B3LYP-D4/C-PCM run on second intermediate species formed when an aqueous OH⁻ ion breaks the silicon–oxygen bond of the SiO₂ model compound SiF₃-OSi(OH)₂F, 3 further explicit waters, etchant at 1 mol/L, associative path; at this point: adduct finished: silicon–oxygen separation along the bond to the leaving group = 1.659 Å
B3LYP-D4/C-PCM run on second transition state in the aqueous cleavage of the Si-O bond of Si(OH)3-OHf(OH)3 (a cluster model of a silicate of Hf) by OH⁻, 3 further explicit waters, etchant at 1 mol/L, associative path; at this point: H transfer finished: silicon–oxygen separation along the bond to the leaving group = 1.726 Å, magnitude of the imaginary vibrational frequency = 433 cm^-1
ωB97X-D3(BJ) run on transition state (TS) of H₂O(g) + Si(OCH₃)(OSiH₃)₃(g) → CH₃OH(g) + Si(OH)(OSiH₃)₃(g), singlet path; second reactant: a molecular model of a methoxy group; surface modeled: silica finished: Si···O separation in the nascent bond = 1.89 Å, MBO of the forming Si–O bond = 0.85
B3LYP-D4/C-PCM run on third transition state in the aqueous cleavage of the Si-O bond of SiF-O at a corner of the cube Si8O12, whose other corners bear H (a cluster model of SiO2) by water, 3 further explicit waters, in pure water, associative path; at this point: Si-O breaks and H transfer finished: silicon–oxygen separation along the bond to the leaving group = 1.930 Å, magnitude of the imaginary vibrational frequency = 414 cm^-1
B3LYP-D4/C-PCM run on second transition state in the aqueous cleavage of the Si-O bond of SiF3-OH by OH⁻, 3 further explicit waters, etchant at 1 mol/L, associative path; at this point: Si-O forms finished: silicon–oxygen separation along the bond to the leaving group = 1.716 Å, magnitude of the imaginary vibrational frequency = 99 cm^-1, interatomic distance r(Si-O) for the developing bond = 2.475 Å, angle between the incoming and leaving groups at the reaction center = 81 deg
B3LYP-D4/C-PCM run on the third intermediate in the aqueous cleavage of the Si-O bond of SiF3-OGe(OH)3 (a cluster model of SiGe's oxide) by water, 3 further explicit waters, in pure water, associative path; at this point: adduct finished: silicon–oxygen separation along the bond to the leaving group = 1.839 Å
B3LYP-D4/C-PCM run on second transition state in the aqueous cleavage of the Si-O bond of Si(NHSiH3)(OSiH3)(OH)-OSiH3 (a cluster model of silicon oxynitride) by HF2⁻, 3 further explicit waters, etchant at 1 mol/L, associative path; at this point: H transfer (remark: the vibrations don't confirm a saddle) finished: silicon–oxygen separation along the bond to the leaving group = 1.872 Å, magnitude of the imaginary vibrational frequency = 29 cm^-1
B3LYP-D4/C-PCM run on third transition state in the aqueous cleavage of the Si-O bond of Si(OH)2-O in the ring Si(OH)2O(SiH2O)3 (a cluster model of SiO2) by water (helped by H3PO4), 3 further explicit waters, etchant at 1 mol/L, associative path; at this point: Si-O breaks finished: silicon–oxygen separation along the bond to the leaving group = 2.166 Å, magnitude of the imaginary vibrational frequency = 101 cm^-1
B3LYP-D4/C-PCM run on second intermediate in the aqueous cleavage of the Si-O bond of Si(OH)2-O in the ring Si(OH)2O(Si(OH)2O)3 (a cluster model of SiO2) by HF, 3 further explicit waters, etchant at 1 mol/L, associative path; at this point: adduct finished: silicon–oxygen separation along the bond to the leaving group = 1.730 Å, new Si–F bond length = 1.750 Å, angle between the newly bound group and the leaving group at the reaction center = 175 deg
B3LYP-D4/C-PCM run on intermediate in the aqueous cleavage of the Si-O bond of Si(OSiH3)2F-OSiH3 (a cluster model of SiO2) by HO2⁻ (keeping its O-O bond), 3 further explicit waters, etchant at 1 mol/L, associative path; at this point: adduct finished: silicon–oxygen separation along the bond to the leaving group = 1.664 Å
B3LYP-D4/C-PCM run on third intermediate in the aqueous cleavage of the Si-O bond of SiF3-OB(OH)3⁻ (a cluster model of borosilicate glass) by HF, 3 further explicit waters, etchant at 1 mol/L, associative path; at this point: adduct finished: silicon–oxygen separation along the bond to the leaving group = 1.858 Å
B3LYP-D4/C-PCM run on the first intermediate in the aqueous cleavage of the Si-O bond of Si(OSiH3)(OH)2-OSiH3 (a cluster model of SiO2) by HF with H3PO4, 3 further explicit waters, etchant at 1 mol/L, its parts already together, associative path; at this point: adduct finished: silicon–oxygen separation along the bond to the leaving group = 1.786 Å, new Si–F bond length = 1.751 Å, angle between the newly bound group and the leaving group at the reaction center = 179 deg
B3LYP-D4/C-PCM run on second transition state in the aqueous cleavage of the Si-O bond of Si(OH)3-OTi(OH)3 (a cluster model of a silicate of Ti) by HF with H3O⁺, 3 further explicit waters, etchant at 1 mol/L, its parts already together, associative path; at this point: H transfer finished: silicon–oxygen separation along the bond to the leaving group = 1.711 Å, magnitude of the imaginary vibrational frequency = 527 cm^-1
B3LYP-D4/C-PCM run on first activated complex formed when an aqueous HF₂⁻ ion breaks the silicon–oxygen bond of the SiO₂ model compound SiF₃-OSi(OH)₂F, 3 further explicit waters, etchant at 1 mol/L, associative path; at this point: Si-F forms and H transfer finished: silicon–oxygen separation along the bond to the leaving group = 1.593 Å, magnitude of the imaginary vibrational frequency = 179 cm^-1, interatomic distance r(Si-F) for the developing bond = 2.267 Å, angle between the incoming and leaving groups at the reaction center = 83 deg
ωB97X-D3(BJ) run on the product complex of the gas-phase reaction CH3CH2OH + Si(OH)3(Si(OH)3) → SiH(OH)3 + Si(OH)3(OCH2CH3), singlet; second reactant: a molecular model of an oxygen vacancy, which is an Si-Si bond; surface modeled: silica finished: d(Si–O) for the bond formed by the reaction = 1.64 Å, Mayer bond order of the new Si–O bond made by the reaction = 1.13
B3LYP-D4/C-PCM run on first transition state in the aqueous cleavage of the Si-O bond of Si(OH)3-OH by HF2⁻, no further explicit waters, etchant at 1 mol/L, associative path; at this point: Si-F forms finished: silicon–oxygen separation along the bond to the leaving group = 1.657 Å, magnitude of the imaginary vibrational frequency = 171 cm^-1, interatomic distance r(Si-F) for the developing bond = 2.183 Å, angle between the incoming and leaving groups at the reaction center = 81 deg